According to LAK ΔSCF on r2SCAN geometries, a Ga atom (with a share of the trapped electrons; neighbours O at 1.89, 1.95 and 1.98 Å; nearest metal Ga at 2.59 Å; 1.41 Å from the defect) at an O vacancy (charge 0; the missing O was bonded to 3 Ga; nearest metals Ga at 1.4 Å, Ga at 1.6 Å, Ga at 2.8 Å, Ga at 3.2 Å and Ga at 3.4 Å) in amorphous ternary oxide containing indium and gallium in a mole ratio of 1 to 5 (remark: not checked against measurements; a learned potential made the glass) has a Ga 2p core-level binding energy shift relative to the Ga average in the defect-free film of -0.09 eV. According to LAK ΔSCF on r2SCAN geometries, a Ga atom (neighbours O at 1.81, 1.83 and 1.91 Å; H at 1.58 Å; nearest metal Ga at 3.02 Å; 1.58 Å from the defect) at an O vacancy holding one H (charge -1; as H on metal; the missing O was bonded to 1 In, 2 Ga and 1 Zn; nearest metals Ga at 1.7 Å, Zn at 2.1 Å, In at 2.3 Å, Ga at 2.6 Å and Ga at 3.4 Å) in amorphous InGaZnO_x (In/Ga/Zn molar ratio 1/4/1) (remark: not checked against measurements; a learned potential made the glass; metals trap two of the electrons, and in HSE06 such forms are almost never as stable as charge +1; includes a lasting rearrangement of the glass; without the cell's charged background, about 0.2 eV higher per unit of positive charge) has a Ga 2p core-level binding energy shift relative to the Ga average in the defect-free film of -0.01 eV. According to r2SCAN ΔSCF, a Ga atom (with a share of the trapped electrons; neighbours O at 1.89, 1.92 and 2.00 Å; nearest metal Zn at 2.60 Å; 1.37 Å from the defect) at an O vacancy holding one H (charge -1; as H on metal; the missing O was bonded to 2 Ga and 1 Zn; nearest metals Ga at 1.4 Å, Zn at 1.9 Å, Ga at 2.3 Å, Ga at 3.0 Å and Zn at 3.4 Å) in glassy InGaZnO4 (remark: not checked against measurements; a learned potential made the glass; it may ionize in a larger cell; metals trap two of the electrons, and in HSE06 such forms are almost never as stable as charge +1; without the cell's charged background, about 0.2 eV higher per unit of positive charge) has a Ga 2p core-level binding energy shift relative to the Ga average in the defect-free film of -0.95 eV. According to LAK ΔSCF on r2SCAN geometries, a Ga atom (with a share of the trapped electrons; neighbours O at 1.92, 1.92 and 2.07 Å; nearest metal Zn at 2.36 Å; 3.43 Å from the defect) at interstitial H (charge -1; as a hydroxyl; nearest metals Ga at 2.4 Å, Zn at 2.5 Å, Zn at 2.5 Å, Ga at 2.8 Å and Ga at 3.0 Å) in amorphous ternary oxide containing gallium and zinc in a mole ratio of 1 to 1 (remark: not checked against measurements; a learned potential made the glass; metals trap two of the electrons; without the cell's charged background, about 0.2 eV higher per unit of positive charge) has a Ga 2p core-level binding energy shift relative to the Ga average in the defect-free film of -0.63 eV. At the LAK ΔSCF on r2SCAN geometries level, a Ga atom (neighbours O at 1.90, 1.98, 2.00 and 2.04 Å; H at 1.57 Å; nearest metal Ga at 2.89 Å; 1.57 Å from the defect) at interstitial H (charge -1; as H on metal; nearest metals Ga at 1.6 Å, Ga at 2.5 Å, Ga at 2.9 Å, Ga at 3.0 Å and Ga at 3.2 Å) in amorphous ternary oxide containing gallium and zinc in a mole ratio of 2 to 1 (remark: not checked against measurements; a learned potential made the glass; usually not the lowest form at this charge; without the cell's charged background, about 0.2 eV higher per unit of positive charge) shows a Ga 2p core-level binding energy shift relative to the Ga average in the defect-free film of -0.19 eV. According to HSE06 ΔSCF on r2SCAN geometries, a Ga atom (neighbours O at 1.80, 1.85, 1.88 and 1.90 Å; nearest metal Ga at 3.18 Å) in amorphous InGaZnO_x (In/Ga/Zn molar ratio 2/3/1) (defect-free, melt-quenched sample 5) (remark: not checked against measurements; a learned potential made the glass) has a Ga 2p core-level binding energy shift relative to the Ga average in the defect-free film of -0.18 eV. According to r2SCAN ΔSCF, As on Ga's site next to Te on As's site in zinc-blende GaAs (F-43m) (charge +1, atom: Ga with 3 As at 2.43 to 2.44 Å and 1 Te at 2.64 Å, 2.6 Å from the defect) (remark: such values missed their lab check, which had only other elements; one k-point can split like atoms by about 0.3 eV) has an EB(Ga 2p) − EB(Ga 2p, perfect crystal) of 0.30 eV, a Ga 2p initial-state CLS vs. defect-free bulk of 0.30 eV and a ΔEB(Ga 2p) due to final-state effects (vs. the pristine host) of 0.00 eV. According to HSE06 ΔSCF on r2SCAN geometries, a Ga atom (neighbours O at 1.82, 1.87, 1.93 and 2.33 Å; H at 1.55 Å; nearest metal Ga at 3.01 Å; 1.55 Å from the defect) at interstitial H (charge -1; as H on metal; nearest metals Ga at 1.5 Å, Ga at 1.7 Å, Ga at 2.9 Å, In at 3.0 Å and In at 3.3 Å) in amorphous ternary oxide containing indium and gallium in a mole ratio of 1 to 1 (remark: not checked against measurements; a learned potential made the glass; usually not the lowest form at this charge; without the cell's charged background, about 0.2 eV higher per unit of positive charge) has a Ga 2p core-level binding energy shift relative to the Ga average in the defect-free film of -0.69 eV. According to LAK ΔSCF on r2SCAN geometries, a Ga atom (with a share of the trapped electrons; neighbours O at 1.90, 1.93 and 2.04 Å; nearest metal Ga at 2.51 Å; 2.11 Å from the defect) at an O vacancy holding one H (charge -1; as H on metal; the missing O was bonded to 3 Ga; nearest metals Ga at 1.6 Å, Ga at 2.1 Å, Ga at 2.2 Å, Zn at 3.2 Å and Ga at 3.6 Å) in amorphous ternary oxide containing gallium and zinc in a mole ratio of 5 to 1 (remark: not checked against measurements; a learned potential made the glass; metals trap two of the electrons; without the cell's charged background, about 0.2 eV higher per unit of positive charge) has a Ga 2p core-level binding energy shift relative to the Ga average in the defect-free film of -0.22 eV. According to r2SCAN ΔSCF on HSE06 geometries, a Ga atom (bonded to 3 N at 1.93 to 1.94 Å; 2.0 Å from the defect's centre; 1.6 Å into the Al0.25Ga0.75N from the interface at the Ga face (0001) of GaN) at an N vacancy (charge +1; 1.0 Å into the Al0.25Ga0.75N from the interface at the Ga face (0001) of GaN) in a stack of fully strained Al0.25Ga0.75N epilayer on GaN(0001) (remark: atoms' shifts narrowly missed their lab check; one small model of the interface; the alloy is an ordered stand-in; includes this model's interface dipole) has a Ga 2p CLS vs. the mean BE in the defect-free GaN interior of 0.67 eV.